Simulation summary

Ag₃Cl₂Br (I4/mmm) by PBE -> lowest optical phonon at the zone centre (negative if imaginary) 12.45 cm⁻¹
TiO2 (P42/nmc), on the lattice of ZrO2 by PBE -> lowest optical phonon at the zone centre (negative if imaginary) -188.4 cm⁻¹
lonsdaleite-type elemental tin by GFN1-xTB (tight binding) -> lowest optical phonon at the zone centre (negative if imaginary) 22.19 cm⁻¹
BN (P-6m2), +3% biaxial strain in the (0001) plane by r2SCAN+rVV10 -> lowest optical phonon at the zone centre (negative if imaginary) 58.11 cm⁻¹
Cs₃AgO (P6₃/mmc), -3% biaxial strain in the (10-10) plane, other dimensions held by PBEsol -> lowest optical phonon at the zone centre (negative if imaginary) 21.65 cm⁻¹, mean electronic relative permittivity 5.788, long-wavelength refractive index (mean over directions) 2.406
ThAl2 (P6/mmm) by r2SCAN -> lowest optical phonon at the zone centre (negative if imaginary) 147.1 cm⁻¹
LiNiP (Pnma) by PET-OMat-S (machine-learned potential) -> lowest optical phonon at the zone centre (negative if imaginary) 124.2 cm⁻¹
hexagonal close-packed zinc metal, -2% uniaxial strain along [0001] by PET-OMat-S (machine-learned potential) -> lowest optical phonon at the zone centre (negative if imaginary) 70.97 cm⁻¹
ScPdSn (F-43m) by PBEsol -> lowest optical phonon at the zone centre (negative if imaginary) 154.4 cm⁻¹
osmium monosilicide (Pm3̄m), +4.5% shear strain between [110] and [001] by PBE -> lowest optical phonon at the zone centre (negative if imaginary) 178.6 cm⁻¹
SnGe3 (P3m1) by LDA -> lowest optical phonon at the zone centre (negative if imaginary) 36.70 cm⁻¹
L12 LuAl₃, -1% biaxial strain in the (001) plane by PBE -> lowest optical phonon at the zone centre (negative if imaginary) 155.8 cm⁻¹
Pb₂CdS₃ (P3̄m1) by PBE -> lowest optical phonon at the zone centre (negative if imaginary) 44.93 cm⁻¹
silver monochloride (P6₃mc) by revPBE -> lowest optical phonon at the zone centre (negative if imaginary) 22.87 cm⁻¹
diindium trioxide (P4̄m2), on the lattice of Gd2O3 by SevenNet-l3i5 (machine-learned potential) -> lowest optical phonon at the zone centre (negative if imaginary) -164.5 cm⁻¹
beta-beryllium monoxide, -1% biaxial strain in the (001) plane by r2SCAN -> lowest optical phonon at the zone centre (negative if imaginary) 182.6 cm⁻¹, mean electronic relative permittivity 2.879; vs observed: unstrained BeO (P63mc): electronic permittivity = 3 (optical dielectric constant)
stannous sulfide (P6̄m2) by LDA -> lowest optical phonon at the zone centre (negative if imaginary) -84.89 cm⁻¹
CaHfLi₂Sn₄ (P4/mmm) by PET-OMAD-S (machine-learned potential) -> lowest optical phonon at the zone centre (negative if imaginary) 56.58 cm⁻¹
dimagnesium stannide (Fm3̄m), on the lattice of Mg2Pb by vdW-DF-cx -> lowest optical phonon at the zone centre (negative if imaginary) 187.4 cm⁻¹
Co₂NiAl₆ (P3̄m1) by LDA -> lowest optical phonon at the zone centre (negative if imaginary) 102.3 cm⁻¹
BaPbNb₂O₆ (P4/mmm) by PBE -> lowest optical phonon at the zone centre (negative if imaginary) -32.92 cm⁻¹
molybdenum(IV) telluride, atomically thin sheet, -1.6% uniaxial strain in its plane, at right angles to a shortest lattice vector by LDA -> lowest optical phonon at the zone centre (negative if imaginary) 120.0 cm⁻¹
InGa₂As₃ (Imm2) by PBE -> lowest optical phonon at the zone centre (negative if imaginary) 58.80 cm⁻¹
barium metatitanate (Amm2), +0.5% biaxial strain in the (001) plane by PBE -> lowest optical phonon at the zone centre (negative if imaginary) -108.6 cm⁻¹, mean electronic relative permittivity 5.546, long-wavelength refractive index (mean over directions) 2.355; vs observed: unstrained BaTiO3 (P4mm): electronic permittivity = 5.76 (square of refractive index); unstrained BaTiO3 (orthorhombic, Amm2): refractive index = 2.395 (at 589 nm, least principal value)